formula, space group, method, unscreened plasma energy of the conduction electrons [eV], minimum unscreened plasma energy over polarizations [eV], energy of the lowest-lying plasmon [eV], α_s (opaque sample) [%], T_vis of a 10 nm film [%], hyperbolic spectral bandwidth Δ(ħω) [eV]
Ca2AgGe3, "Fmmm, orthorhombic", r²SCAN, 2.03, 1.63, 13.13, 55, 21, 0.00